Computed values

With r2SCAN, we obtain for PuPd2Si2(103) surface (space group I4/mmm) (terminated by Pd over Si) a moment within spheres of topmost atoms (Pu) of 5.04 μB. Calculations on CoIr(001) surface (space group I41/amd) (terminated by CoIr over CoIr) with r2SCAN yield a moment within spheres of topmost atoms (Co) of 2.13 μB. Calculations on HoCrB4(100) surface (space group Pbam) (terminated by B (out of HoCrB2) over B, HoCrB (out of HoCrB2) and B) with r2SCAN (remark: 4f moments left out) yield a moment within spheres of topmost atoms (Cr) of 1.18 μB. Calculations on Ce2NiGa10(107) surface (space group I4/mmm) (terminated by Ga over 2 Ga) with r2SCAN yield a moment within spheres of topmost atoms (Ce) of 1.00 μB.